Computed values

| Formula | Space group | Functional | Remark | Excess enthalpy over a mechanical mixture of Pc ZrTiO₄ and Pc ZrHfO₄ [meV atom⁻¹] |
|---|---|---|---|---|
| HfO₈TiZr₂ | P1, #1 | r²SCAN+rVV10 | doubtful: it includes the strain energy of another functional's geometry | 15.48 |